With PBEsol+SOC, we obtain for an atomically thin sheet of MnNiS4 (space group C2/m) (2 layers) an E_vac − E_F of 5.80 eV.
Calculations on an atomically thin sheet of Nb2RhS6 (space group C2/m) (1 layer) with rMS-RPBEl (remark: doubtful) yield an E_vac − E_F of 5.85 eV.
Calculations on a thin (10-10)-oriented layer of Sr2Zn6Ga3 (about 13 Å thick (on the ordered crystal's own axes), with In for the outermost Ga) with DFT-LDA yield an E_vac − E_F of 3.27 eV.
Calculations on the (110) surface of Co4NiAl5 (space group P4/mmm) (8.0 Å film) with DFT-LDA yield an E_vac − E_F of 4.97 eV.
Calculations on the (001) surface of TiNb10 (space group C2/m) (12.3 Å film) with GGA-PBEsol yield an E_vac − E_F of 3.83 eV.
Calculations on the (10-10) surface of Ta2Mn3Si (space group P63/mmc) (4.2 Å film) with HISS (remark: doubtful) yield an E_vac − E_F of 4.18 eV.
With DFT-LDA, we obtain for the (010) surface of CoPS (space group Pmn21) (8.7 Å film) an E_vac − E_F of 5.39 eV.
Calculations on the (010) surface of Ru2Si (space group Pnma) (4.0 Å film) with GGA-PBEsol yield an E_vac − E_F of 4.82 eV.
Calculations on the (110) surface of TiNb2 (space group I4/mmm) (11.5 Å film) with HSEsol yield an E_vac − E_F of 4.74 eV.
Calculations on the (010) surface of Au2Ag6Sb (space group Immm) (17.4 Å film) with r2SCAN+rVV10 yield an E_vac − E_F of 4.14 eV.
Calculations on a neutral Te vacancy in a sheet of LaTe2S (32-atom cell) with HSE06 hybrid DFT (remark: doubtful) yield an E_vac − E_F of 4.99 eV.
Calculations on the (10-10) surface of Ti6N2O (space group P-31m) (8.9 Å film) with HISS yield an E_vac − E_F of 2.86 eV.
Calculations on a (110) film of TiTe4 (about 14 Å thick, with S for the outermost Te) with GGA-PBEsol yield an E_vac − E_F of 4.78 eV.
Calculations on the (100) surface of Pd3Sn (space group I4/mmm) (4.1 Å film) with r2SCAN meta-GGA yield an E_vac − E_F of 4.72 eV.
With DFT-LDA, we obtain for the (11-20) surface of Ir3Co (space group R-3m) (8.0 Å film) an E_vac − E_F of 5.13 eV.
With GGA-PBEsol, we obtain for the (001) surface of Au3Ag2Zn2 (space group C2/m) (6.3 Å film) an E_vac − E_F of 4.80 eV.
Calculations on the (001) surface of Ag2CuIn4 (space group C2/m) (5.4 Å film) with HSE06 hybrid DFT yield an E_vac − E_F of 4.18 eV.
Calculations on the (101) surface of Ca5Ag (space group P4/mmm) (11.0 Å film) with HSE06 hybrid DFT yield an E_vac − E_F of 2.78 eV.
Calculations on a thin (10-10)-oriented layer of Sr2Ag6Sn (about 10 Å thick (on the ordered crystal's own axes), with Au for the outermost Ag) with sX-LDA yield an E_vac − E_F of 3.03 eV.
With DFT-LDA, we obtain for the (110) surface of Mg3Sc4Al (space group P4/mmm) (12.3 Å film) an E_vac − E_F of 3.40 eV.
Calculations on the (100) surface of LaIrAuGa2 (space group P4/nmm) (6.4 Å film) with GGA-PBEsol yield an E_vac − E_F of 4.00 eV.
With TASK, we obtain for the (10-10) surface of Zr3Ti3SiAs2 (space group P-62m) (6.0 Å film) an E_vac − E_F of 3.09 eV.
With HSE06 hybrid DFT, we obtain for the (11-20) surface of CoNi3 (space group P-6m2) (7.4 Å film) (remark: doubtful: the cells may be in different spin or electronic states, so their differences needn't come from the stated change) an E_vac − E_F of 4.30 eV.
With MGGAC, we obtain for a (11-20) film of LiZrSe2 (about 11 Å thick, with Te for the outermost Se) an E_vac − E_F of 4.59 eV.